DFT results

Calculations on orthorhombic NaCdBi (Pnma) with r2SCAN yield a bulk modulus B0 of 30 GPa.

With r²SCAN+U, we obtain for CuBeO2 (P-4m2) a bulk modulus B0 of 194 GPa.

Calculations on HfTa2N4H2 (R-3m) with PBEsol yield a bulk modulus B0 of 103 GPa.

Calculations on monoclinic Al3O4(OH) (C2) with r2SCAN yield a bulk modulus B0 of 224 GPa.